Task: estimate the DFT-r2SCAN result for a substitutional Ge impurity at the Ga site in zinc blende gallium arsenide.
Answer: net atomic charge of Ge from Bader analysis, defect charge state +1 0.54 e

Task: estimate the PBE0-D3(BJ) on r²SCAN+rVV10 geometries result for one H2O molecule in glassy SiO_x at x = 1.75 (Si40O70 structural model) (at one cell's bottleneck, in a ring of 8 Si and 7 O atoms, centred 2.43 Å from the nearest atom of the undisturbed glass, closest contact H to O 1.85 Å) (remark: not checked against measurements; the glass is a bond-switching model).
Answer: permeation barrier (highest point on the lowest-barrier path through the glass, relative to the free gas) 0.02 eV and activation energy for diffusion, from the most stable site to the top of the easiest path through the glass 0.55 eV

Task: estimate the r²SCAN-D4/SMD//B3LYP-D4 with no outer waters result for the aqueous-phase ligand exchange [Pd(H2O)4]²⁺ + C3H3N2⁻ → [Pd(C3H4N2)(OH)(H2O)2]⁺ + H2O (ligand, in any protonation state: pyrazole) (remark: the same calculation in ωB97M-V/SMD missed its lab check; the method's mean absolute error on like measurements is 8.8 log units).
Answer: binding constant expressed as log10 K at 25 °C 33.5

Task: estimate the HSE06 on r²SCAN geometries result for an O atom (neighbours Ga at 1.80 Å (which has 4 O), Ga at 1.92 Å (5 O), In at 2.11 Å (5 O); 3.92 Å from the defect) at interstitial H (charge -1; as H on metal; nearest metals In at 1.8 Å, Zn at 2.1 Å, In at 2.6 Å, Zn at 2.8 Å and In at 3.0 Å) in a-InGaZnO (In:Ga:Zn = 4:1:1) (remark: such values missed their lab check; a learned potential made the glass; usually not the lowest form at this charge; the sign means little, as η is near 1).
Answer: C_Q(¹⁷O) 5.03 MHz and asymmetry η_Q of the quadrupole coupling tensor 0.91

Q: What does one-shot HSE06 on r²SCAN+rVV10 orbitals and geometries give for a freestanding HfO2 membrane with (111) faces and 3 cation layers, derived from the polar oIII polymorph (Pca2_1) (polar axis c, with 4 H2O taken up on each face and 1 × (H⁺ taken off on the positive face and H⁺ added on the negative face) per 45 Å² cell) (remark: not checked against measurements; the lowest empty level may be a vacuum state; some molecules are loosely bound and turn easily; sensitive to the arrangement of H; the k-mesh can miss a band edge)?
A: The P+ surface electron affinity is 1.42 eV, the depth of the conduction band minimum below the vacuum level of the negative polar face is 0.54 eV and the computed E_g (counting any surface states) is 5.53 eV.

Q: What does DFT-HSE06 give for Cl on O's site in amorphous In-Ga oxide (In:Ga = 2:1) (mean over sites) (remark: a learned potential made the glass; not checked against measurements; only 4 of 8 sites gave a value; the sites that gave a value needn't be typical)?
A: The V_O filling energy per ½Cl2 (charge 0 vacant, +1 occupied, ε_F at the CBM, negative if energy is released) is -1.80 eV and the V_O filling energy per ½Cl2 (charge +2 vacant, +1 occupied, ε_F at the CBM, negative if energy is released) is -1.00 eV.

Q: What does HSE06-D3(BJ)//r²SCAN+rVV10 give for AlCl3 adsorbed on a-Si3N4 slab terminated by NH2 (4.3 nm⁻²) and NH (4.3 nm⁻²) (1.16 nm² cell) (remark: not checked against measurements; one patch of a glass that a learned potential made; the slab has a lower form)?
A: The E_ads of the molecule (negative = bound) is -2.74 eV.

Q: What does r²SCAN-D4//ωB97X-D3(BJ) give for the reaction CrBr4(g) + e⁻ → CrBr3⁺(g) + Br(g) + 2e⁻ (remark: not checked against measurements; the double hybrid and the other functionals disagree; a ground state's spin is unsure)?
A: The thermodynamic energy threshold E_thr at 0 K is 11.69 eV.

Task: estimate the transition-state theory on ωB97M-V result for the gas-phase reaction In(iPr-fmd)3 + H2O → In(OH)(iPr-fmd)2 + HiPr-fmd (iPr-fmd: N,N'-diisopropylformamidinato) (remark: not checked against measurements; the saddle lies below the separated products; the reactants first form a complex; the barrier from the reactants' complex may be much higher).
Answer: log10(k′/s⁻¹), with k′ the pseudo-first-order rate constant at 100 Pa co-reactant and 200 °C 5.3, log10(k′/s⁻¹), with k′ the pseudo-first-order rate constant at 100 Pa co-reactant and 300 °C 5.8 and log10(k′/s⁻¹), with k′ the pseudo-first-order rate constant at 100 Pa co-reactant and 400 °C 5.4

Task: estimate the r²SCAN+rVV10 result for a freestanding ZrO2 membrane with (111) faces and 5 cation layers, derived from the polar oIII polymorph (Pca2_1) (polar axis c, with 1 H2O taken up on each face per 46 Å² cell) (remark: not checked against measurements; it may have no barrier to the lower form; sensitive to the arrangement of H; only metastable; the k-mesh can miss a band edge).
Answer: electron affinity from the bulk CBM at the positive polar surface 2.07 eV and electron affinity of the P− face measured from the bulk E_C 3.62 eV

Task: estimate the DFT-r2SCAN result for a Zn atom (bonded to 5 O; to 4 O without the defect; 3.70 Å from the defect) at an O vacancy (charge 0; the missing O was bonded to 1 In and 2 Zn; nearest metals In at 1.2 Å, Zn at 2.3 Å, Zn at 2.4 Å, In at 3.0 Å and Zn at 3.1 Å) in a-InGaZnO (In:Ga:Zn = 2:1:3) (remark: such values missed their lab check; a learned potential made the glass; includes a lasting rearrangement of the glass; the sign means little, as η is near 1).
Answer: ⁶⁷Zn C_Q -25.5 MHz and asymmetry η_Q of the quadrupole coupling tensor 0.93

Task: estimate the transition-state theory on r²SCAN+rVV10 result for the reaction O-H* + Hf(NMe2)4 → O-Hf(NMe2)3* + HNMe2 (Hf(NMe2)4 = tetrakis(dimethylamido)hafnium) at a full inhibitor layer of ethanol (bound by EtOH + OH* → C2H5O* + H2O; 5.4 per nm²), less one molecule per cell, on amorphous Al2O3 with 7.2 OH per nm² (1.11 nm² cell, gas at 10 Pa) (remark: not checked against measurements; from a constrained structure, not a true saddle; one patch of a glass that a learned potential made; the slab has a lower form; with estimated vibrations).
Answer: log10 A (s⁻¹), reaction from the adsorbed state, 250 °C 9.9 and log10 of the rate constant from the adsorbed state in s⁻¹ at 250 °C -4.1

Task: estimate the ωB97M-V//ωB97X-D3(BJ) result for Cl atom loss from gaseous BCl2(AsH3) upon electron attachment, with rearrangement of the BCl(AsH3)⁻ fragment (remark: not checked against measurements).
Answer: thermodynamic energy threshold E_thr at 0 K 0.70 eV

Q: What does HSE06 ΔSCF on r²SCAN geometries give for a substitutional O impurity at the C site in 4H-silicon carbide [P6_3mc, no. 186] (4H polytype, charge +2, on the C site with 4 Si at 1.88 to 1.90 Å, atom: Si with 3 C at 1.84 Å and 1 O at 2.00 Å, 2.0 Å from the defect) (remark: such values missed their lab check; the frozen core may make Si's shifts 10 to 20% too large)?
A: The Si 2p XPS chemical shift vs. the equivalent site in the defect-free crystal is 1.91 eV and the Si 2p core-level shift with respect to the site-averaged pristine bulk value is 1.89 eV.

Task: estimate the r²SCAN+rVV10 + harmonic transition-state theory on rescaled r²SCAN geometries and vibrations result for diffusion of interstitial H in orthorhombic titanium disilicide (TiSi2) [Fddd, no. 70] (no tunneling, with a the shortest axis and c the longest, in the fastest direction, along [010]) (remark: not checked against measurements).
Answer: log10 of the diffusion coefficient in m²/s at 100 °C -11.9, log10 of the diffusion coefficient in m²/s at 400 °C -9.4, log10 of the diffusion coefficient in m²/s at 800 °C -8.2, apparent activation energy of the diffusion coefficient at 400 °C 0.40 eV and log10 D_0 (D_0 in m²/s, T = 400 °C) -6.5

Q: What does B3LYP-D4/C-PCM give for the first transition state in the aqueous cleavage of the Zr-N bond of ZrF3-NHZr(OH)3 (a cluster model of the oxidised surface of a nitride of Zr) by HF with H3O⁺ (3 further explicit waters, etchant at 1 mol/L, its parts already together, a path on which the metal first binds the new group; at this point: Zr-F forms)?
A: The Zr(central)–N(leaving) bond length is 2.270 Å, the imaginary frequency magnitude is 122 cm-1, the interatomic distance r(Zr-F) for the developing bond is 3.057 Å and the angle between the forming bond and the leaving-group bond is 67 °.